First-principles data

Formula	Case	Method	Nearest-neighbor distance from the molecule's Cl to surface Zr [Å]	Nearest-neighbor distance from the molecule's Hf to surface O [Å]	Shortest Hf–O distance between the molecule and an inhibitor (Hf in the molecule, O in the inhibitor) [Å]	Height of the precursor's Hf relative to the undisturbed layer's topmost non-H atom [Å]	net Bader charge on the adsorbed molecule [e]
hydroxylated m-ZrO$_{2}$($\bar{1}$11), bridging OH coverage 4.5 nm⁻²	HfCl4 adsorbed on a full inhibitor layer of ethanol (bound by EtOH + OH* → C2H5O* + H2O; 4.5 per nm²), less one molecule per cell,, 1.33 nm² cell	r2SCAN+rVV10	2.68	2.11	2.09	-1.2	-0.17